Calculated properties

| formula | symmetry | system | method | remark | E_f [eV] |
|---|---|---|---|---|---|
| MgCu3Zn9 | P-1 | neutral Zn vacancy (V(Zn)) (14-fold site), 26-atom host supercell, chemical potentials taken from the elemental phases | DFT-HSE06 | doubtful: it includes the strain energy of another functional's geometry | 0.34 |
| CaAsP2 | P-1 | neutral P vacancy (V(P)) (3-fold site), 32-atom host supercell, chemical potentials taken from the elemental phases | DFT-HSE06 | doubtful: it includes the strain energy of another functional's geometry | 2.11 |